DFT results

RPBE//rev-vdW-DF2 gives AlI$_3$ adsorbate on Al/Sc-terminated Al$_3$Sc(111) with a preadsorbed Me-amd density of 2.5 nm⁻² (2.03 nm² cell, Me-amd: N,N'-dimethylacetamidinate) (remark: the same calculation in rev-vdW-DF2 missed its lab check on clean surfaces; an adsorbed state may be short-lived; it may split as it lands; the clean surface's cell may differ in width) an adsorption energy difference from the bare surface (positive if weaker) of 0.98 eV.

r2SCAN+rVV10 predicts that the band of the O-H stretch of weakly hydrogen-bonded OH bonded to Si (the higher in wavenumber of 2 such; 2 modes per cell) at the reacting site after the step O-SiMe3* + AlCl3 → O-AlCl2* + SiMe3Cl (earlier: SiMe3(NMe2) binds at O-H and loses NMe2 as HNMe2) on α-cristobalite SiO2(101) with 4.9 single silanols per nm² (1.6 nm² cell) (remark: the product may have lower forms) has an average bond length for the stretching mode of 0.965 Å, a longitudinal interatomic force constant (Cartesian IFC) of the bond of 48.4 eV/Å² and a H-bond contact distance between H and O of 2.49 Å.

r2SCAN+rVV10 predicts that the reaction WF5* → WF4* + F* (further dissociation; following WF6 → WF5* + F*; the grafted W is bonded to one Ge of the surface) on clean Ge(100)-p(2×2) with buckled dimers (1.28 nm² cell) has a zero-point correction to the activation barrier of -0.02 eV and a ΔZPE of reaction of -0.02 eV.

r2SCAN+rVV10 predicts that the reaction Si-O + NH3 → Si-NH2 + H-O of one molecule with one Si-O bond in glassy La$_2$Si$_2$O$_7$ (at one 1.62 Å bond picked for a low transition state, with the attacked Si bonded to 4 O, and the leaving O to 1 Si and 2 La at angles of 85° and 125° to the bond) (remark: barely checked against measurements; a learned potential made the glass; other bonds change too; probably about 0.2 eV too low, to judge by coupled cluster on molecules; the search is unsure in glasses with a metal; the highest of 3 saddles; a higher saddle may lie on the way) has an energy of the activated complex relative to the free gas and the bare glass of 0.40 eV.